{"formula": "L12 FePd₃", "sg": "Pm3̄m, #221", "xc": "DFT-PBE", "magnetization M [Bohr magnetons per atom]": 1.08, "experiment": "saturation moment per atom 1.1 μB (Cu3Au type, polycrystal, atomically ordered, extrapolated to 0 K, magnetisation)"}
{"formula": "rammelsbergite (NiAs₂)", "xc": "DFT-PBE", "DOS near E_F (about ±0.2 eV) [states/eV per atom]": 0.404}
{"formula": "CoNi2Si6", "sg": "Immm", "case": "-2.4% biaxial strain in the (001) plane, other dimensions held", "xc": "DFT-PBE", "DOS near E_F (about ±0.2 eV) [states/eV per atom]": 0.124}
{"formula": "ZrSi₃O₈", "sg": "P2/m, #10", "xc": "DFT-r2SCAN", "polycrystalline shear wave velocity [km s⁻¹]": 6.029, "Debye temperature Θ_D from the average sound velocity [K]": 958.5}
{"formula": "WRe3O12", "sg": "Pmm2", "xc": "r2SCAN+rVV10", "atomic volume [Å3/atom]": 12.0}
{"formula": "VMo₃S₇Se", "sg": "P3m1, #156", "case": "(0001) in-plane biaxial strain of -1.5%", "xc": "rev-vdW-DF2", "length of lattice vector a [Å]": 3.136, "cell parameter along the c axis [Å]": 24.73, "theoretical density [g cm⁻³]": 5.064, "mean nearest-neighbor separation [Å]": 2.396, "minimum first-shell coordination distance d_min of Se [Å]": 2.519, "longest Se–neighbour distance in the first coordination sphere [Å]": 2.519}
{"formula": "GaScO₃", "sg": "C2/m, #12", "xc": "SevenNet-0 (machine-learned potential)", "Hill-averaged shear modulus G_H [GPa]": 59.44, "VRH Young's modulus [GPa]": 155.9}
{"formula": "SnPbPd₅", "sg": "R3m, #160", "xc": "DFT-PBE", "length of lattice vector a [Å]": 4.562, "cell parameter along the c axis [Å]": 21.48, "theoretical density [g cm⁻³]": 11.04, "mean nearest-neighbor separation [Å]": 2.685}
{"formula": "MoTaP₂Cl₂", "sg": "P6̄m2, #187", "case": "at 4 GPa", "xc": "vdW-DF", "atomic volume [Å3/atom]": 18.3}
{"formula": "Cu2CoSiS4", "sg": "I-42m", "case": "+1.6% biaxial strain in the (001) plane, other dimensions held", "xc": "optB88-vdW", "magnetization M [Bohr magnetons per atom]": 0.00}
{"formula": "Al₂Ni₃", "sg": "P4/mmm, #123", "case": "(001) in-plane biaxial strain of +1.5%", "xc": "DFT-PBEsol", "out-of-plane strain normal to (001) [%]": -1.803}
{"formula": "WMoS2Se2", "case": "sheet, +0.8% biaxial strain in its plane", "xc": "GFN1-xTB (tight binding)", "calculated energy band gap [eV]": 1.56}